Computed values

According to ωB97M-V//ωB97X-D3(BJ), the electron-attachment-induced cleavage of vapor-phase WCl₅ into neutral WCl₄ and the atomic chlorine anion (remark: not checked against measurements) has a thermodynamic threshold energy at 0 K of -0.94 eV.

According to LAK with a full core hole on r2SCAN geometries, an O atom (of a hydroxyl; neighbours Ga at 1.96 Å (which has 4 O), In at 2.28 Å (5 O), In at 2.35 Å (5 O); H at 0.972 Å; 0.97 Å from the defect) at interstitial H (charge +1; as a hydroxyl; nearest metals Ga at 2.4 Å, In at 2.7 Å, In at 2.7 Å, Ga at 2.9 Å and Ga at 3.1 Å) in amorphous phase of In-Ga-Zn-O with 4:1:1 cation stoichiometry (convolved with a 1 eV broadening function, energies calibrated on the observed peak of ZnO) (remark: not checked against measurements; a learned potential made the glass) has a peak absorption cross section at the oxygen K edge (1st peak out of 2) of 1.58 Mb and a cross section at the 2nd of 2 maxima in the O K-edge NEXAFS of 0.98 Mb.

At the HISS level, a vacant O site with nitrogen introduced, located close to where amorphous Al₂O₃ meets the (001) face of bixbyite In₂O₃ (in bixbyite In₂O₃, 7.3 Å from interface 1) (remark: one site in one model; includes a wider rearrangement of the stack; not checked against measurements) shows a binding energy with respect to free atomic nitrogen (positive if bound) for EF at the valence band edge of bixbyite-type In₂O₃ of 3.08 eV.

At the rev-vdW-DF2 level, Ir(acac)3 adsorbed on Si-terminated IrSi(011) (axes b < a < c) (acac: acetylacetonate) (remark: this method missed its lab check) shows a ΔE_ads (negative for stable adsorption) of -1.97 eV and a formation energy (reference phases: Ir(s), CH₄(g), H₂O(g), H₂(g)) of 15.31 eV.

According to DFT-PBEsol, a niobium-on-aluminum substitution (Nb_Al) in L12 scandium trialuminide (remark: not checked against measurements) has a change in defect formation energy at -1.5% volumetric strain under hydrostatic deformation of 61 meV, a change in defect formation energy at +1.5% volumetric strain under hydrostatic deformation of -58 meV, a change in defect formation energy at -2% biaxial strain in the (001) plane, most favorable orientation of 15 meV, a change in defect formation energy at +2% biaxial strain in the (001) plane, most favorable orientation of -185 meV, a change in defect formation energy at -1% strain under uniaxial stress along [100], most favorable orientation of 2 meV and a change in defect formation energy at +1% strain under uniaxial stress along [100], most favorable orientation of -66 meV.

According to r2SCAN-D4/SMD//B3LYP-D4, acetic acid-induced Mo–O scission in MoO₂(OH)-OMoO₂OH (a cluster mimicking MoO₃) in aqueous medium (+3 explicit H₂O, c(etchant) = 1 mol/L, metal first coordinates the entering group, alternative to the most favorable path found) (remark: this method missed its lab check; the metal has fewer neighbors than in many solids, so may react far more easily than its film; the metal may hold too few waters; ωB97M-V's barriers on metals are below measured ones; forms with a further bridge, which can be much lower, were left out) has a Gibbs free energy of activation ΔG‡ at 25 °C for the greatest climb from the reactants or any previously reached minimum of 49.1 kJ mol⁻¹.

At the r2SCAN with semicore states level, an O atom (bonded to 3 In and 1 Ga at 1.99 to 2.58 Å) in amorphous phase of In-Ga-Zn-O with 10:1:1 cation stoichiometry (defect-free quenched configuration #3) (remark: such values missed their lab check; a learned potential made the glass) shows a ¹⁷O C_Q of 2.50 MHz.

According to rev-vdW-DF2, an ordered monolayer of the phosphonic acid C8H19O3P (R-PO(OH)2 → RPO3H* + H*, R = octyl, H* on a surface anion) on clean (001) surface of monoclinic HfO₂ (2.53 × 10¹⁴ molecules/cm², 2 per cell) (remark: this kind of calculation missed its lab check; such changes were mostly too negative; protons moved, so the layer isn't quite the equation's product; includes a rearrangement of the surface) has a ΔΦ (vacuum level shift, no band bending) of -2.09 eV.

According to r2SCAN+rVV10, single Ir atom on freestanding 1H-MoS₂ monolayer with one S vacancy in the top S layer (at the first-order saddle point of the penetration path) has a deformation energy, E_def, of the 2D sheet of 5.93 eV.

At the optB88-vdW//rev-vdW-DF2 level, Al(CH3)3 adsorbed on Mo(110) precovered with 10.7 F per nm² (1.12 nm² cell) (remark: the same calculation in rev-vdW-DF2 missed its lab check on clean surfaces; the layer rearranges into a higher form than its reference, and a lower one may exist; the layer has a lower arrangement that the search missed) shows a ΔE_ads (negative for stable adsorption) of -1.54 eV.

At the ωB97M-V//ωB97X-D3(BJ) level, an intermediate of the gas-phase ligand exchange CoCp2 + AlH3 → CoHCp + AlH2Cp (doublet, with both the old and the new bonds) (remark: not checked against measurements) shows an enthalpy relative to the separated reactants at 298 K of -60.0 kJ mol⁻¹.

At the PBEsol (partly with r2SCAN force constants) + T-matrix and Boltzmann transport level, an interstitial hydrogen atom (Hᵢ) in cubic boron arsenide (F-43m) (neutral charge state with 1 unpaired electron) (remark: the same calculation in r2SCAN missed its lab check; leaves out scattering by the defect's spin or reorientation; from a small supercell, whose images affect the defect strongly; rough, as an atom is too loosely held to be harmonic) shows a defect concentration at which κ_latt(300 K) is 10% below its defect-free value of 9.3e+17 cm⁻³ and a defect concentration at which κ_latt(300 K) is 50% below its defect-free value of 1e+19 cm⁻³.